Simulation summary

[r²SCAN+rVV10] rhombohedral PdScTe₃ (R-3): volume per atom = 26.8 Å3/atom
[r2SCAN] Mn3InAl5 (Cmcm): E_f = -0.05 eV/atom
[HSE06] rhombohedral Cd₃IrO₆ (R-3): E_f = -0.84 eV/atom
[r²SCAN+rVV10] HfMo2O5 (C2/c) (remark: the magnetic order is undecided): maximum local magnetic moment = 0.71 μB, magnetization = 0.05 T, absolute spin polarisation at the Fermi level = 28 %
[r2SCAN] tetragonal BaCoZnAs₂ (I-4m2): maximum local magnetic moment = 2.02 μB, magnetization = 0.00 T, absolute spin polarisation at the Fermi level = 0.00 %, energy of the lowest non-ferromagnetic order relative to the ferromagnetic state = -163 meV per magnetic atom
[r²SCAN+U] güggenite (Cu₂MgO₃): E_f = -1.54 eV/atom
[r2SCAN] hexagonal zinc molybdenum oxide (ZnMoO₄) (P6₃mc): E_f = -1.94 eV/atom; vs experimental value: ZnMoO4 (P-1): formation enthalpy -1139.7 kJ/mol, or -1.9687 eV/atom
[r2SCAN] orthorhombic PdTiO₄(031) surface (Pmn2₁) (remark: may be polar): specific surface energy = 1.42 J m⁻²
[r²SCAN+U] trigonal nickel(II) perrhenate (NiRe₂O₈) (P-3m1): density ρ = 5.29 g/cm3
[r2SCAN] orthorhombic NaCrP₂S₆(010) surface (Fdd2) (remark: may be polar): specific surface energy = 0.41 J m⁻²
[optB86b-vdW] trigonal CuBi (P-3): E_f = 0.07 eV/atom
[r2SCAN] triclinic AlNbO₃ (P-1): volume per atom = 10.8 Å3/atom
[r²SCAN+rVV10] triclinic Au₂GeSiP₂ (P1): E_f = -0.20 eV/atom
[r2SCAN] PbBeF6 (P-1): V_avg (vs. Li, lower cutoff 1.5 V) = 3.80 V, capacity for lithium uptake on discharge to 1.5 V = 325 mAh/g, relative volume change upon reaction with lithium down to 1.5 V = 31 %
[r2SCAN] YFe2B2 (I4/mmm), (105) surface: specific surface energy = 2.16 J m⁻²
[r²SCAN+rVV10] hexagonal Mn₂VTe₅ (P-6m2): volume per atom = 26.2 Å3/atom
[r2SCAN] tetragonal Rb₃IrO₄ (I4/mmm) (remark: the magnetic order is undecided): maximum local magnetic moment = 0.67 μB, magnetization = 0.00 T, energy of the lowest non-ferromagnetic order relative to the ferromagnetic state = -1 meV per magnetic atom
[r²SCAN+rVV10] BeSi2Sb2 (I41/amd): volume per atom = 23.3 Å3/atom
[r2SCAN] tetragonal V₈WGe(001) surface (I4₁/a): work function Φ = 3.74 eV
[r²SCAN+rVV10] tetragonal AgZn₂AlTe₄ (I-42m): elastic shear modulus = 21 GPa, E-modulus = 55 GPa
[r2SCAN] Ta2Fe3Ge (P63/mmc): E_f = -0.24 eV/atom
[r²SCAN+U] hexagonal Cu₃NiO₅ (P6₃/mmc): magnetic moment = 0.07 μB per atom
[r2SCAN] trigonal Y₄O₅ (P-3m1): computed energy gap = 1.21 eV
[r²SCAN+U] monoclinic YCrSbO₆ (Cc): density ρ = 5.41 g/cm3, decomposition energy (negative if stable) = 43 meV/atom